Calculated properties

With DFT (r2SCAN), we obtain for V-doped Si (Fd-3m, 3.12 at.% substitutional V, 1.5×10²¹ cm⁻³) (periodic neutral impurities, r2SCAN lattice of the undoped host, spin-orbit coupling neglected) (remark: not checked against measurements; its carriers are neither clearly free nor bound; the valence band edge is ill-defined) a majority-spin V d level center in the VB relative to the VBM of -0.65 eV, a bottom of the majority-spin V d level in the valence band (above the valence band edge) of -1.67 eV, a top of the V d level in the VB, majority spin, relative to the VBM of -0.24 eV, a V d level filling (majority spin, valence band) of 99 % and a share on V of the majority-spin V d level in the valence band of 58 %.